Calculated properties

Task: estimate the RPBE ΔSCF on r2SCAN+rVV10 geometries result for a surface Cu atom (bonded to 9 Cu, and to N of the adsorbate; 0.2 Å above the adsorbate-free surface's top heavy atom; one of 2 alike) beside intact adsorbed Sb(NMe2)3 on Cu(111) (clean surface) (coverage = 1.14/nm2) (remark: its lab check passed, but had no case like this).
Answer: EB(Cu 2p3/2) (EF = 0, calibrated to one experimental line) 932.56 eV and binding energy offset of the copper 2p3/2 photoemission peak from the substrate's own peak -0.25 eV

Task: estimate the HSE06 ΔSCF on r2SCAN+rVV10 geometries result for a surface Cu atom (bonded to O, and to 2 C of the adsorbate; 0.4 Å below the adsorbate-free surface's top heavy atom) beside intact adsorbed Ru(EtCp)2 on bare (111) face of Cu2O (coverage = 0.81/nm2) (remark: its lab check passed, but had no case like this; another termination may be more stable; the surface is metastable, as it has a lower form; its calibration, in a metal, may not carry over; less sure for a transition metal in a compound).
Answer: BE(Cu 2p3/2) relative to E_vac of the surface prior to adsorption (single-line experimental calibration) 938.00 eV